- Al5 Nb1 Ni2 [I4/mmm, #139]: DFT (PBEsol) (remark: without LO-TO splitting) top optical phonon 373 cm⁻¹
- As1 Au1 Ca1 [P-6m2, #187]: MACE-MPA-0 (machine-learned potential) (remark: without LO-TO splitting) top optical phonon 176 cm⁻¹
- Co1 Pd2 Pt2 [I4/mmm, #139]: EAM (force field) (remark: without LO-TO splitting) top optical phonon 242 cm⁻¹
- Al2 In3 Ti3 [P-62m, #189]: PET-OMat-S (machine-learned potential) (remark: without LO-TO splitting) top optical phonon 298 cm⁻¹
- Sc4CP2 [Pbam]: DFT (PBEsol) (remark: without LO-TO splitting) top optical phonon 587 cm⁻¹
- F6 Fr2 Rh1 Tl1 [Fm-3m, #225]: PET-MAD-S 1.6 (machine-learned potential) (remark: without LO-TO splitting) top optical phonon 460 cm⁻¹
- Hg5SeTe4 [I-4]: PET-OMAD-S (machine-learned potential) (remark: without LO-TO splitting) top optical phonon 157 cm⁻¹
- Mo1 Ni2 [I4/mmm, #139]: DFT (PBEsol) (remark: without LO-TO splitting) top optical phonon 271 cm⁻¹
- Co2Ni3Cu2 [I4mm]: EAM (force field) (remark: without LO-TO splitting) top optical phonon 308 cm⁻¹
- Au2 Pd1 Zn2 [R-3m, #166]: DFT (PBEsol) (remark: without LO-TO splitting) top optical phonon 186 cm⁻¹
- Al3 B5 N5 P3 [Cm, #8]: PET-MAD-S 1.6+D3(BJ) (machine-learned potential) (remark: without LO-TO splitting) top optical phonon 1336 cm⁻¹
- Ba3 Cu4 Sb4 [C2/m, #12]: PET-MAD-S 1.6 (machine-learned potential) (remark: without LO-TO splitting) top optical phonon 191 cm⁻¹
- Au2 Ga1 Zr1 [Fm-3m, #225]: DFT (PBEsol) (remark: without LO-TO splitting) top optical phonon 142 cm⁻¹
- Bi1 La6 Se5 [C2/m, #12]: DFT (PBEsol) (remark: without LO-TO splitting) top optical phonon 192 cm⁻¹
- Ni1 Sc6 Zn5 [Cmmm, #65]: DFT (PBEsol) (remark: without LO-TO splitting) top optical phonon 253 cm⁻¹
- Nb2 Rh1 [I4/mcm, #140]: DFT (PBEsol) (remark: without LO-TO splitting) top optical phonon 316 cm⁻¹